Simulation summary

Compound, Space group, Case, Theory, Remark, Result
Fe1 Ni1 Te1, -, "cobalt-for-iron substitution (CoFe) in a sheet, 1 out of 8", HSE, doubtful: the cell isn't fully relaxed, density of states within about 0.4 eV of the Fermi level 0.109 states/eV per atom; spin polarisation near the Fermi level -18.03 %; net spin moment of the cell 31 μB; largest spin moment on one atom 3.311 μB
tetragonal Cd8 Mg1, I4/mmm, -, WC, -, density of states within about 0.4 eV of the Fermi level 0.351 states/eV per atom